Computed values

## NaLuPd6O8 in Pm-3, No. 200, r2SCAN lattice parameters and atomic positions
DFT-PBEsol results
remark: it has a gap, or nearly one, in some functional, so may be no metal
product ρλ of resistivity and mean free path (constant mean free path): 75.1 ×10⁻¹⁶ Ω m²

## LuIrSi in Pnma, No. 62, crystal structure from r2SCAN, cell edges b, a, c in order of increasing length
DFT-HSE06 results
product ρλ of resistivity and mean free path (constant mean free path, along a): 79.3 ×10⁻¹⁶ Ω m²
product ρλ of resistivity and mean free path (constant mean free path, along b): 37.9 ×10⁻¹⁶ Ω m²
product ρλ of resistivity and mean free path (constant mean free path, along c): 40.1 ×10⁻¹⁶ Ω m²
product ρλ of resistivity and mean free path (constant mean free path, from the conductivity's mean over directions): 46.9 ×10⁻¹⁶ Ω m²

## La3Ga in Pm-3m, No. 221, r2SCAN lattice parameters and atomic positions
LAK results
remark: the lattice has imaginary phonons at 295 K in one or more functionals
product ρλ of resistivity and mean free path (constant mean free path): 11.4 ×10⁻¹⁶ Ω m²

## Pd3B in Pnma, r2SCAN structure, axes c < a < b
DFT-HSE06 results
product ρλ of resistivity and mean free path (constant mean free path, along a): 18.3 ×10⁻¹⁶ Ω m²
product ρλ of resistivity and mean free path (constant mean free path, along b): 11.5 ×10⁻¹⁶ Ω m²
product ρλ of resistivity and mean free path (constant mean free path, along c): 11.4 ×10⁻¹⁶ Ω m²
product ρλ of resistivity and mean free path (constant mean free path, from the conductivity's mean over directions): 13.1 ×10⁻¹⁶ Ω m²

## marcasite-type CoAs2, r²SCAN meta-GGA geometry, axes labelled b, a, c from longest to shortest
DFT-HSE06 results
product ρλ of resistivity and mean free path (constant mean free path, along a): 53.3 ×10⁻¹⁶ Ω m²
product ρλ of resistivity and mean free path (constant mean free path, along b): 73.9 ×10⁻¹⁶ Ω m²
product ρλ of resistivity and mean free path (constant mean free path, along c): 11.0 ×10⁻¹⁶ Ω m²
product ρλ of resistivity and mean free path (constant mean free path, from the conductivity's mean over directions): 24.3 ×10⁻¹⁶ Ω m²

## body-centered cubic Mo, r2SCAN lattice parameters and atomic positions
DFT-HSE06 results
product ρλ of resistivity and mean free path (constant mean free path): 6.77 ×10⁻¹⁶ Ω m²

## ScAlGe in Cmcm, No. 63, geometry optimized at the r²SCAN level, axis convention a < c < b
r2SCAN+SOC results
product ρλ of resistivity and mean free path (constant mean free path, along a): 14.1 ×10⁻¹⁶ Ω m²
product ρλ of resistivity and mean free path (constant mean free path, along b): 25.2 ×10⁻¹⁶ Ω m²
product ρλ of resistivity and mean free path (constant mean free path, along c): 23.6 ×10⁻¹⁶ Ω m²
product ρλ of resistivity and mean free path (constant mean free path, from the conductivity's mean over directions): 19.6 ×10⁻¹⁶ Ω m²

## Ni4Au2Si7 in C2/m, No. 12, structure optimized with r2SCAN, axes chosen so that a > c > b
DFT-r2SCAN results
product ρλ of resistivity and mean free path (constant mean free path, from the conductivity's mean over directions): 24.7 ×10⁻¹⁶ Ω m²

## Hf2SnC MAX phase, r2SCAN lattice parameters and atomic positions
DFT-r2SCAN results
product ρλ of resistivity and mean free path (constant mean free path, along a): 11.8 ×10⁻¹⁶ Ω m²
product ρλ of resistivity and mean free path (constant mean free path, along c): 21.5 ×10⁻¹⁶ Ω m²
product ρλ of resistivity and mean free path (constant mean free path, from the conductivity's mean over directions): 13.9 ×10⁻¹⁶ Ω m²

## Nb2InC MAX phase in P63/mmc, No. 194, r2SCAN lattice parameters and atomic positions
r2SCAN+SOC results
product ρλ of resistivity and mean free path (constant mean free path, along a): 12.9 ×10⁻¹⁶ Ω m²
product ρλ of resistivity and mean free path (constant mean free path, along c): 22.5 ×10⁻¹⁶ Ω m²
product ρλ of resistivity and mean free path (constant mean free path, from the conductivity's mean over directions): 15.0 ×10⁻¹⁶ Ω m²

## LaCuGe2 in Cmcm, No. 63, r²SCAN meta-GGA geometry, axes labelled b, a, c from longest to shortest
DFT-HSE06 results
product ρλ of resistivity and mean free path (constant mean free path, along a): 20.7 ×10⁻¹⁶ Ω m²
product ρλ of resistivity and mean free path (constant mean free path, along b): 42.6 ×10⁻¹⁶ Ω m²
product ρλ of resistivity and mean free path (constant mean free path, along c): 23.0 ×10⁻¹⁶ Ω m²
product ρλ of resistivity and mean free path (constant mean free path, from the conductivity's mean over directions): 26.0 ×10⁻¹⁶ Ω m²

## Td-NbIrTe4 in Pmn21, r2SCAN structure, axes a < b < c
LAK results
remark: without dispersion, so weakly bound layers or chains may lie too far apart; its Fermi surface is small, so slight doping could change this greatly
product ρλ of resistivity and mean free path (constant mean free path, along a): 93.0 ×10⁻¹⁶ Ω m²
product ρλ of resistivity and mean free path (constant mean free path, along b): 881 ×10⁻¹⁶ Ω m²
product ρλ of resistivity and mean free path (constant mean free path, along c): 339 ×10⁻¹⁶ Ω m²
product ρλ of resistivity and mean free path (constant mean free path, from the conductivity's mean over directions): 202 ×10⁻¹⁶ Ω m²

## A15 Zr3Au, r2SCAN lattice parameters and atomic positions
DFT-HSE06 results
product ρλ of resistivity and mean free path (constant mean free path): 15.8 ×10⁻¹⁶ Ω m²

## CaZn2Si2 in I4/mmm, No. 139, r2SCAN lattice parameters and atomic positions
DFT-HSE06 results
product ρλ of resistivity and mean free path (constant mean free path, along a): 24.5 ×10⁻¹⁶ Ω m²
product ρλ of resistivity and mean free path (constant mean free path, along c): 33.5 ×10⁻¹⁶ Ω m²
product ρλ of resistivity and mean free path (constant mean free path, from the conductivity's mean over directions): 26.9 ×10⁻¹⁶ Ω m²

## LiLaBi2 in P4/nmm, No. 129, r2SCAN lattice parameters and atomic positions
LAK results
remark: without dispersion, so weakly bound layers or chains may lie too far apart
product ρλ of resistivity and mean free path (constant mean free path, along a): 18.3 ×10⁻¹⁶ Ω m²
product ρλ of resistivity and mean free path (constant mean free path, along c): 129 ×10⁻¹⁶ Ω m²
product ρλ of resistivity and mean free path (constant mean free path, from the conductivity's mean over directions): 25.6 ×10⁻¹⁶ Ω m²

## YRhSi in Pnma, No. 62, crystal structure from r2SCAN, cell edges b, a, c in order of increasing length
DFT-r2SCAN results
product ρλ of resistivity and mean free path (constant mean free path, along a): 29.3 ×10⁻¹⁶ Ω m²
product ρλ of resistivity and mean free path (constant mean free path, along b): 15.5 ×10⁻¹⁶ Ω m²
product ρλ of resistivity and mean free path (constant mean free path, along c): 27.1 ×10⁻¹⁶ Ω m²
product ρλ of resistivity and mean free path (constant mean free path, from the conductivity's mean over directions): 22.2 ×10⁻¹⁶ Ω m²

## Li2AgIn in F-43m, No. 216, r2SCAN lattice parameters and atomic positions
r2SCAN+SOC results
product ρλ of resistivity and mean free path (constant mean free path): 9.84 ×10⁻¹⁶ Ω m²

## Y2Cu2In in P4/mbm, No. 127, r2SCAN lattice parameters and atomic positions
r2SCAN+SOC results
product ρλ of resistivity and mean free path (constant mean free path, along a): 17.7 ×10⁻¹⁶ Ω m²
product ρλ of resistivity and mean free path (constant mean free path, along c): 9.20 ×10⁻¹⁶ Ω m²
product ρλ of resistivity and mean free path (constant mean free path, from the conductivity's mean over directions): 13.5 ×10⁻¹⁶ Ω m²

## GeNb3S6 in P63/mcm, No. 193, r2SCAN lattice parameters and atomic positions
LAK results
product ρλ of resistivity and mean free path (constant mean free path, along a): 24.4 ×10⁻¹⁶ Ω m²
product ρλ of resistivity and mean free path (constant mean free path, along c): 320 ×10⁻¹⁶ Ω m²
product ρλ of resistivity and mean free path (constant mean free path, from the conductivity's mean over directions): 35.2 ×10⁻¹⁶ Ω m²

## Ca5Pt2 in C2/c, No. 15, structure optimized with r2SCAN, axes chosen so that a > c > b
DFT-r2SCAN results
product ρλ of resistivity and mean free path (constant mean free path, from the conductivity's mean over directions): 27.9 ×10⁻¹⁶ Ω m²

## L12 NbRh3
r2SCAN+SOC results
remark: not checked against measurements
product ρλ of resistivity and mean free path (constant mean free path): 9.53 ×10⁻¹⁶ Ω m²

## LaGeI in P-3m1, No. 164, r2SCAN lattice parameters and atomic positions
LAK results
remark: without dispersion, so weakly bound layers or chains may lie too far apart
product ρλ of resistivity and mean free path (constant mean free path, along a): 24.8 ×10⁻¹⁶ Ω m²
product ρλ of resistivity and mean free path (constant mean free path, along c): 2150 ×10⁻¹⁶ Ω m²
product ρλ of resistivity and mean free path (constant mean free path, from the conductivity's mean over directions): 37.0 ×10⁻¹⁶ Ω m²

## Zr2CuGe4 in Cmcm, No. 63, r²SCAN meta-GGA geometry, axes labelled b, a, c from longest to shortest
DFT-r2SCAN results
product ρλ of resistivity and mean free path (constant mean free path, along a): 17.4 ×10⁻¹⁶ Ω m²
product ρλ of resistivity and mean free path (constant mean free path, along b): 48.6 ×10⁻¹⁶ Ω m²
product ρλ of resistivity and mean free path (constant mean free path, along c): 19.3 ×10⁻¹⁶ Ω m²
product ρλ of resistivity and mean free path (constant mean free path, from the conductivity's mean over directions): 23.1 ×10⁻¹⁶ Ω m²

## LuNi2Al3 in P6/mmm, r2SCAN structure
DFT-PBEsol results
product ρλ of resistivity and mean free path (constant mean free path, along a): 17.6 ×10⁻¹⁶ Ω m²
product ρλ of resistivity and mean free path (constant mean free path, along c): 13.0 ×10⁻¹⁶ Ω m²
product ρλ of resistivity and mean free path (constant mean free path, from the conductivity's mean over directions): 15.8 ×10⁻¹⁶ Ω m²

## C15 LaOs2 in Fd-3m, r2SCAN structure
DFT-HSE06 results
product ρλ of resistivity and mean free path (constant mean free path): 11.7 ×10⁻¹⁶ Ω m²

## AuPb2 in I4/mcm, r2SCAN structure
r2SCAN+SOC results
product ρλ of resistivity and mean free path (constant mean free path, along a): 16.1 ×10⁻¹⁶ Ω m²
product ρλ of resistivity and mean free path (constant mean free path, along c): 19.7 ×10⁻¹⁶ Ω m²
product ρλ of resistivity and mean free path (constant mean free path, from the conductivity's mean over directions): 17.1 ×10⁻¹⁶ Ω m²

## Cu2HfIn in Fm-3m, No. 225, r2SCAN lattice parameters and atomic positions
DFT-HSE06 results
product ρλ of resistivity and mean free path (constant mean free path): 12.7 ×10⁻¹⁶ Ω m²

## Mg3Sn in P63/mmc, No. 194, r2SCAN lattice parameters and atomic positions
LAK results
product ρλ of resistivity and mean free path (constant mean free path, along a): 12.2 ×10⁻¹⁶ Ω m²
product ρλ of resistivity and mean free path (constant mean free path, along c): 9.39 ×10⁻¹⁶ Ω m²
product ρλ of resistivity and mean free path (constant mean free path, from the conductivity's mean over directions): 11.1 ×10⁻¹⁶ Ω m²

## SnNb3S6 in P6322, No. 182, r2SCAN lattice parameters and atomic positions
LAK results
product ρλ of resistivity and mean free path (constant mean free path, along a): 25.9 ×10⁻¹⁶ Ω m²
product ρλ of resistivity and mean free path (constant mean free path, along c): 305 ×10⁻¹⁶ Ω m²
product ρλ of resistivity and mean free path (constant mean free path, from the conductivity's mean over directions): 37.3 ×10⁻¹⁶ Ω m²

## MgPd5P in P4/mmm, No. 123
TASK results
remark: not checked against measurements
product ρλ of resistivity and mean free path (constant mean free path, along a): 21.4 ×10⁻¹⁶ Ω m²
product ρλ of resistivity and mean free path (constant mean free path, along c): 13.8 ×10⁻¹⁶ Ω m²
product ρλ of resistivity and mean free path (constant mean free path, averaged over directions): 18.1 ×10⁻¹⁶ Ω m²

## RhSn4 in I41/acd, No. 142, r2SCAN lattice parameters and atomic positions
DFT-r2SCAN results
product ρλ of resistivity and mean free path (constant mean free path, along a): 20.7 ×10⁻¹⁶ Ω m²
product ρλ of resistivity and mean free path (constant mean free path, along c): 26.1 ×10⁻¹⁶ Ω m²
product ρλ of resistivity and mean free path (constant mean free path, from the conductivity's mean over directions): 22.2 ×10⁻¹⁶ Ω m²

## CaGaGe in P63/mmc, r2SCAN structure
DFT-PBEsol results
product ρλ of resistivity and mean free path (constant mean free path, along a): 48.9 ×10⁻¹⁶ Ω m²
product ρλ of resistivity and mean free path (constant mean free path, along c): 25.1 ×10⁻¹⁶ Ω m²
product ρλ of resistivity and mean free path (constant mean free path, from the conductivity's mean over directions): 37.2 ×10⁻¹⁶ Ω m²